First-principles data

At the rev-vdW-DF2//r²SCAN+rVV10 level, the reaction Zr(tfac)* + 3 F* → Zr vacancy + ZrF3(tfac)(g) (tfac = trifluoroacetylacetonate) at a top Zr atom (originally bonded to 6 F) on β-ZrF4(100) (1.54 nm² cell) (remark: not checked against measurements) shows a desorption energy of the etch product of 3.17 eV.

At the ωB97M-V//r²SCAN+rVV10 level, the reaction Hf(hfac)4* → Hf vacancy + Hf(hfac)4(g) at a top Hf atom (originally bonded to already come out onto the surface, 6.3 Å from its site, and has 6 F) on surface-fluorinated monoclinic HfO2(-111) (F coverage: 18.3 atoms/nm²) (reconstructed surface, 1.31 nm² cell) (remark: not checked against measurements; crowded by its periodic images; the surface has many rebuilt forms, and lower ones may exist; the surface is metastable, as it has a lower form) shows a desorption energy of the etch product of 3.13 eV.

According to RPBE//r²SCAN+rVV10, the reaction Zn(CF3COO)2* + 2 H* (on O) → Zn vacancy holding 2 H + Zn(CF3COO)2(g) at a top Zn atom (originally bonded to 3 O) on clean (10-10) facet of wurtzite-structure ZnO (cell area 1.34 nm²) (remark: not checked against measurements; a state may be metastable) has a desorption energy of the etch product of 1.84 eV.

According to RPBE//r²SCAN+rVV10, the reaction AlCl2* + F* → Al vacancy + AlFCl2(g) at a top Al atom (originally bonded to 2 O and 2 F) on non-crystalline Al2O3 with 7.2 F atoms per square nanometre (cell area 1.11 nm²) (remark: not checked against measurements; a state may be metastable; one patch of a glass that a learned potential made; the surface is metastable, as it has a lower form) has a desorption energy of the etch product of 1.62 eV.

According to r²SCAN+rVV10, the reaction Cu(CH3)* + Cl* → Cu vacancy + CuCl(CH3)(g) at a top Cu atom (originally bonded to 4 Cl) on CuCl2(001) (1.67 nm² cell) (remark: not checked against measurements; a lower magnetic state may exist; a state may be metastable; an electron also moves, which the equation doesn't show; its electronic state is in doubt) has a desorption energy of the etch product of 3.29 eV.

According to rev-vdW-DF2//r²SCAN+rVV10, the reaction Ni(acac)* + Cl* → NiCl(acac)(g) at the added Ni atom (originally bonded to 4 Cl) on NiCl2(10-14) with an extra NiCl2 formula unit (cell area 1.44 nm²) (remark: not checked against measurements) has a desorption energy of the etch product of 1.48 eV.

At the ωB97M-V//r²SCAN+rVV10 level, the reaction Hf(acnac)* + 3 F* → Hf vacancy + HfF3(acnac)(g) (acnac = 4-iminopent-2-en-2-olate) at a top Hf atom (originally bonded to 6 F) on (100) facet of HfF4 (cell area 1.52 nm²) (remark: not checked against measurements) shows a desorption energy of the etch product of 4.63 eV.

According to ωB97M-V//r²SCAN+rVV10, the reaction AlH2* + F* → Al vacancy + AlH2F(g) at a top Al atom (originally bonded to 5 F) on amorphous form of AlF3 (cell area 1.39 nm²) (remark: not checked against measurements; a state may be metastable; one site of one small amorphous model) has a desorption energy of the etch product of 3.57 eV.

At the ωB97M-V//r²SCAN+rVV10 level, the reaction Sc(py)* + 3 F* → Sc vacancy + ScF3(py)(g) (py = pyridine) at a top Sc atom (originally bonded to 5 F) on ScF3(100) at its fivefold site (cell area 1.62 nm²) (remark: not checked against measurements; the vacancy's form may be peculiar to r2SCAN+rVV10) shows a desorption energy of the etch product of 5.71 eV.

According to HSE06-D3(BJ)//r²SCAN+rVV10, the reaction Ga(CH3)3* → Ga vacancy + Ga(CH3)3(g) at a top Ga atom (originally bonded to 5 F) on amorphous form of GaF3 (cell area 1.39 nm²) (remark: not checked against measurements; a state may be metastable; one site of one small amorphous model) has a desorption energy of the etch product of 1.98 eV.

According to HSE06-D3(BJ)//r²SCAN+rVV10, the reaction Al(acac)2* + F* → Al vacancy + AlF(acac)2(g) at a top Al atom (originally bonded to 4 F and 2 O) on amorphous form of AlOF (reconstructed surface, 1.39 nm² cell) (remark: not checked against measurements; a state may be metastable; one site of one small amorphous model) has a desorption energy of the etch product of 4.76 eV.

At the ωB97M-V//r²SCAN+rVV10 level, the reaction Zr(OCH3)4* → Zr vacancy + Zr(OCH3)4(g) at a top Zr atom (originally bonded to 6 F) on β-ZrF4(100) surface (cell area 1.54 nm²) (remark: not checked against measurements; a state may be metastable) shows a desorption energy of the etch product of 4.16 eV.

At the RPBE//r²SCAN+rVV10 level, the reaction Zn(CO)* + 2 F* → Zn vacancy + ZnF2(CO)(g) at a top Zn atom (originally bonded to 5 F) on ZnF2(110) (1.65 nm² cell) (remark: not checked against measurements) shows a desorption energy of the etch product of 1.90 eV.

At the rev-vdW-DF2//r²SCAN+rVV10 level, the reaction Cu(HCOO)* + H* (on O) → Cu vacancy holding 1 H + Cu(HCOO)(g) at a top Cu atom (originally bonded to 1 O) on Cu2O(111) at zero adsorbate coverage (cell area 1.24 nm²) (remark: not checked against measurements; its electronic state is in doubt) shows a desorption energy of the etch product of 3.45 eV.

According to ωB97M-V//r²SCAN+rVV10, the reaction Co* + 2 Cl* → Co vacancy + CoCl2(g) at a top Co atom (originally bonded to 5 Cl) on (10-14) facet of CoCl2 (cell area 1.49 nm²) (remark: not checked against measurements) has a desorption energy of the etch product of 3.11 eV.

According to HSE06-D3(BJ)//r²SCAN+rVV10, the reaction La(CH3COO)2* + F* → La vacancy + LaF(CH3COO)2(g) at a top La atom (originally bonded to 9 F) on LaF3(0001) (1.33 nm² cell) (remark: not checked against measurements) has a desorption energy of the etch product of 5.87 eV.

At the HSE06-D3(BJ)//r²SCAN+rVV10 level, the reaction LaCl3(PEt3)* + 3 H* (on O) → La vacancy holding 3 H + LaCl3(PEt3)(g) at a top La atom (originally bonded to 6 O) on adsorbate-free hexagonal La2O3(0001) surface (cell area 1.20 nm²) (remark: not checked against measurements; a state may be metastable) shows a desorption energy of the etch product of 5.33 eV.

At the HSE06-D3(BJ)//r²SCAN+rVV10 level, the reaction In(OCH3)3* → In vacancy + In(OCH3)3(g) at a top In atom (originally bonded to 6 F) on (01-12) facet of InF3 (cell area 1.17 nm²) (remark: not checked against measurements) shows a desorption energy of the etch product of 5.28 eV.

At the r²SCAN+rVV10 level, the reaction Sr(OCH3)* + F* → Sr vacancy + SrF(OCH3)(g) at a top Sr atom (originally bonded to 7 F) on (111) facet of SrF2 (cell area 1.29 nm²) (remark: not checked against measurements) shows a desorption energy of the etch product of 6.61 eV.

According to r²SCAN+rVV10, the reaction Y(Me2amd)* + 2 F* → Y vacancy + YF2(Me2amd)(g) (Me2amd = N,N'-dimethylacetamidinate) at a top Y atom (originally bonded to 8 F) on (010) facet of YF3 (cell area 1.66 nm²) (remark: not checked against measurements) has a desorption energy of the etch product of 5.89 eV.

According to ωB97M-V//r²SCAN+rVV10, the reaction Hf(NH2)* + 3 F* → Hf vacancy + HfF3(NH2)(g) at a top Hf atom (originally bonded to already come out onto the surface, 6.3 Å from its site, and has 6 F) on surface-fluorinated monoclinic HfO2(-111) (F coverage: 18.3 atoms/nm²) (reconstructed surface, 1.31 nm² cell) (remark: not checked against measurements; the surface has many rebuilt forms, and lower ones may exist; the surface is metastable, as it has a lower form) has a desorption energy of the etch product of 3.25 eV.

According to RPBE//r²SCAN+rVV10, the reaction Ga(OCH3)2* + F* → Ga vacancy + GaF(OCH3)2(g) at a top Ga atom (originally bonded to 3 F and 2 O) on (010) surface of fluorinated β-Ga2O3, 11.6 F atoms/nm² (cell area 1.37 nm²) (remark: not checked against measurements; the surface is metastable, as it has a lower form) has a desorption energy of the etch product of 2.49 eV.

At the RPBE//r²SCAN+rVV10 level, the reaction Ni(CH3)* + F* → Ni vacancy + NiF(CH3)(g) at a top Ni atom (originally bonded to 5 F) on (110) facet of NiF2 (cell area 1.20 nm²) (remark: not checked against measurements) shows a desorption energy of the etch product of 1.96 eV.

At the RPBE//r²SCAN+rVV10 level, the reaction Zn(NMe2)2* → Zn vacancy + Zn(NMe2)2(g) at a top Zn atom (originally bonded to 4 Cl) on δ-ZnCl2(100) (1.82 nm² cell) (remark: not checked against measurements) shows a desorption energy of the etch product of 1.25 eV.

According to HSE06-D3(BJ)//r²SCAN+rVV10, the reaction Ti(acac)2* + 2 F* → Ti vacancy + TiF2(acac)2(g) at a top Ti atom (originally bonded to 4 O and 2 F) on fluorinated anatase TiO2(101), with 10.3 F per nm² (cell area 1.16 nm²) (remark: not checked against measurements; crowded by its periodic images) has a desorption energy of the etch product of 3.50 eV.

At the ωB97M-V//r²SCAN+rVV10 level, the reaction Mg(Me2amd)2* + 2 H* (on O) → Mg vacancy holding 2 H + Mg(Me2amd)2(g) (Me2amd = N,N'-dimethylacetamidinate) at a top Mg atom (originally bonded to 5 O) on MgO(100) at zero adsorbate coverage (cell area 1.41 nm²) (remark: not checked against measurements; a state may be metastable) shows a desorption energy of the etch product of 2.94 eV.